Calculated properties

Compound; System; Method; Remark; Result
W(110) (clean surface); "AlCl3 adsorbed on a full inhibitor layer of butanethiol (bound by BuSH → C4H9S* + ½ H2; 6.1 per nm²), less one molecule per cell,, in-plane cell area 1.48 nm²"; r2SCAN+rVV10; "not checked against measurements; it binds more strongly between the inhibitors; the reference layer relaxed to a lower form"; molecular adsorption energy (negative if bound) -0.53 eV
amorphous HfO2 with 6.7 F per nm²; reaction Hf(NMe2)4 → Hf(NMe2)3* + NMe2* (Hf(NMe2)4 = tetrakis(dimethylamido)hafnium), 1.19 nm² cell, gas at 10 Pa; transition-state theory on r2SCAN+rVV10; "this method missed its lab check on sticking probabilities; a lower path may exist; one patch of a glass that a learned potential made; the product can fall back, so it assumes a further step that takes 1 s; the saddle may be that of another motion; the slab has a lower form"; "log10 of the site-normalised net rate (s⁻¹) at 150 °C, parallel reactions not considered -0.4; log10 of the site-normalised net rate (s⁻¹) at 250 °C, parallel reactions not considered 2.3; log10 of the site-normalised net rate (s⁻¹) at 350 °C, parallel reactions not considered 2.4; log10 of the site-normalised net rate (s⁻¹) at 450 °C, parallel reactions not considered 2.0"
TiN(111) terminated by a full O overlayer where the next N plane would sit, with one H per three O; "reaction O-[C6H11]* + Ru(EtCp)2 → O-Ru(EtCp)* + [C6H11]EtCp (Ru(EtCp)2 = bis(ethylcyclopentadienyl)ruthenium) at a full inhibitor layer of 3-hexyne (bound by hexyne + H* → C6H11*; 3.1 per nm²), less one molecule per cell,, surface cell area 1.62 nm², p = 10 Pa"; transition-state theory on rev-vdW-DF2//r2SCAN+rVV10; "not checked against measurements; a surface atom is drawn up, over an unknown barrier; from a constrained structure, not a true saddle; other bonds change too; the final products' energy is unknown; with estimated vibrations"; "log10 of the site-normalised net rate (s⁻¹) at 150 °C, parallel reactions not considered -60.3; log10 of the site-normalised net rate (s⁻¹) at 250 °C, parallel reactions not considered -48.9; log10 of the site-normalised net rate (s⁻¹) at 350 °C, parallel reactions not considered -41.2"
bare Ru(0001); "reaction Ru(tmm)(CO)3 → C7H5O3Ru* + H* (by C-H scission; Ru(tmm)(CO)3 = tricarbonyl(trimethylenemethane)ruthenium) at a full inhibitor layer of 1,3-diisopropylimidazol-2-ylidene (bound by IiPr → C9H15N2* + ½ H2; 1.9 per nm²), less one molecule per cell,, 1.57 nm² cell, gas at 10 Pa"; transition-state theory on optB88-vdW//r2SCAN+rVV10; "not checked against measurements; other bonds change too; with estimated vibrations"; "log10 of the site-normalised net rate (s⁻¹) at 150 °C, parallel reactions not considered 4.2; log10 of the site-normalised net rate (s⁻¹) at 250 °C, parallel reactions not considered 4.2; log10 of the site-normalised net rate (s⁻¹) at 350 °C, parallel reactions not considered 4.1"
bare Cu(111); "reaction HfCl4 → HfCl4* (between the inhibitors) at a full inhibitor layer of p-toluidine (bound by toluidine → C7H8N* + ½ H2; 4.0 per nm²), less one molecule per cell,, 1.48 nm² cell, gas at 10 Pa"; transition-state theory on rev-vdW-DF2//r2SCAN+rVV10; "not checked against measurements; from a constrained structure, not a true saddle; the inhibitors move aside, over an unknown barrier; the top may be a constrained point on the way into the layer; with estimated vibrations"; "log10 of the site-normalised net rate (s⁻¹) at 150 °C, parallel reactions not considered -3.4; log10 of the site-normalised net rate (s⁻¹) at 250 °C, parallel reactions not considered -2.7; log10 of the site-normalised net rate (s⁻¹) at 350 °C, parallel reactions not considered -2.2"
Ta(110) (clean surface); reaction MoF6 → MoF4* + F* + F*, in-plane cell area 1.23 nm²; rev-vdW-DF2//r2SCAN+rVV10; "not checked against measurements; a structure isn't fully relaxed; its electronic state is in doubt; other bonds change too"; ΔE, separated reactants → adsorbed products, annealed surface -7.10 eV
clean Cu(111) versus NH2-terminated AlN(0001) with one quarter of the top Al atoms carrying NH3 instead; initial uptake of (cyclopentadienyl)trimethoxohafnium with no inhibitor, p_precursor = 10 Pa; transition-state theory on r2SCAN+rVV10 (no better than guessing on published processes); "this method missed its lab check on sticking probabilities; first steps on ideal surfaces, not a film's selectivity; the limits are for a further step that takes 1 s or no time; this approach missed its lab check on selectivity; uptake on AlN may be too low"; "log10 uptake-rate ratio, Cu(111) over AlN, at 250 °C (lower bound) 11.6; log10 uptake-rate ratio, Cu(111) over AlN, at 350 °C (lower bound) 8.9"
amorphous TiO2 with 4.1 OH per nm², carrying the product of O-H* + MoO2Br2 → O-MoO2Br* + HBr; H2 adsorbed, 1.46 nm² cell; transition-state theory on r2SCAN+rVV10; "not checked against measurements; one patch of a glass that a learned potential made; the precursor's own reaction is doubtful"; "log10 of the attempt frequency for molecular desorption in s⁻¹ at 250 °C 12.5; log10 of the rate coefficient for molecular desorption in s⁻¹ at 150 °C 12.5; log10 of the rate coefficient for molecular desorption in s⁻¹ at 250 °C 12.5; log10 of the rate coefficient for molecular desorption in s⁻¹ at 350 °C 12.5; log10 of the rate coefficient for molecular desorption in s⁻¹ at 450 °C 12.5"
Si(100)-2×1:Cl, with a single Cl on every dimer atom; reaction Cl* + MoOCl4 → MoOCl5* (bound by one of its O in the place of that Cl), in-plane cell area 1.18 nm²; rev-vdW-DF2//r2SCAN+rVV10; r2SCAN+rVV10 missed its lab check on barriers; "reaction barrier from the adsorbed state 0.95 eV; apparent barrier (transition state vs. separated reactants) 0.55 eV"
amorphous MoO3 with 4.1 OH per nm² (a model of molybdenum's native oxide); "tricarbonyl(trimethylenemethane)ruthenium adsorbed on a full inhibitor layer of pyridine (bound by pyridine → C5H4N* + H*; 2.0 per nm²), less one molecule per cell,, 1.46 nm² cell"; optB88-vdW//r2SCAN+rVV10; "not checked against measurements; one patch of a glass that a learned potential made"; molecular adsorption energy (negative if bound) -0.92 eV
amorphous Ta2O5 with adsorbed O-Ru(EtCp)* (OH density 4.7 per nm²) from the reaction of Ru(EtCp)(dmpd) with O-H* that releases dimethylpentadiene (Hdmpd); H2 adsorbed, in-plane cell area 1.27 nm²; transition-state theory on rev-vdW-DF2//r2SCAN+rVV10; "not checked against measurements; a bond of the adsorbed molecule is much longer than in the gas; one patch of a glass that a learned potential made; the precursor's own reaction is doubtful; the slab has a lower form"; "activation energy of non-dissociative desorption at 250 °C (Arrhenius) 0.29 eV; log10 of the rate coefficient for molecular desorption in s⁻¹ at 150 °C 12.0; log10 of the rate coefficient for molecular desorption in s⁻¹ at 250 °C 12.7"
amorphous SiO2 surface with an OH density of 4.1 nm⁻²; "reaction O-[C10H23Si]* + HfCl4 → O-HfCl3* + [C10H23Si]Cl at a full inhibitor layer of (dimethylamino)dimethyl(octyl)silane (bound by SiMe2(nOct)(NMe2) + H* → SiC10H23* + C2H7N; 2.8 per nm²), in-plane cell area 1.45 nm²"; r2SCAN+rVV10; "not checked against measurements; an unconfirmed saddle; one patch of a glass that a learned potential made; the slab has a lower form"; "apparent barrier (transition state vs. separated reactants) 1.56 eV; reaction barrier from the adsorbed state 2.22 eV"
hydroxylated (0001) surface of hexagonal La2O3 with 10.0 OH groups per nm²; reaction Ru(tmm)(CO)3 → Ru(tmm)(CO)2* + CO (Ru(tmm)(CO)3 = tricarbonyl(trimethylenemethane)ruthenium), surface cell area 1.20 nm², p = 10 Pa; transition-state theory on ωB97M-V//r2SCAN+rVV10; "r2SCAN+rVV10 missed its lab check on sticking probabilities; a lower path may exist; includes a rearrangement of the surface; other bonds change too; the slab has a lower form; the surface has many forms, and lower ones may exist; with estimated vibrations"; common logarithm of the forward reaction rate coefficient (per second, from the adsorbed state) at 250 °C -2.8
bare Ge(100) slab with buckled Ge–Ge dimers in p(2×2) periodicity; reaction Si3H8 → SiH(SiH3)2* + H*, in-plane cell area 1.28 nm²; r2SCAN+rVV10; not checked against measurements; reaction energy to the adsorbed products, relative to the separated reactants -2.07 eV
Mo(110) (clean surface); "reaction InCp → In* + C5H5* (InCp = (cyclopentadienyl)indium) at a full inhibitor layer of aniline (bound by aniline → C6H6N* + ½ H2; 2.6 per nm²), less one molecule per cell,, surface cell area 1.54 nm², p = 10 Pa"; transition-state theory on optB88-vdW//r2SCAN+rVV10; "not checked against measurements; the product can fall back, so it assumes a further step that takes 1 s; with estimated vibrations"; "log10 of the site-normalised net rate (s⁻¹) at 150 °C, parallel reactions not considered -2.3; log10 of the site-normalised net rate (s⁻¹) at 250 °C, parallel reactions not considered -1.9; log10 of the site-normalised net rate (s⁻¹) at 350 °C, parallel reactions not considered -1.7"
distorted cubic TaN(100), bare; reaction butanal → C4H7O* + H* (by C-H scission, with the H going to the surface's N), in-plane cell area 1.54 nm²; optB88-vdW//r2SCAN+rVV10; "r2SCAN+rVV10 missed its lab check on barriers; a bond of the adsorbed molecule is much longer than in the gas; its electronic state is in doubt; the ideal slab's distortion is peculiar to this cell"; reaction barrier from the adsorbed state 1.29 eV